crystal, system, functional, remark, Mo impurity moment [Bohr magnetons]
Mo at the Σ11 (113) symmetric tilt boundary about [1-10] in fcc Cu, "sitting substitutionally on Cu positions, solute excess counted as 1.18 solute atoms per nm²", DFT (LDA), the functionals differ on the solute's moment, 0.00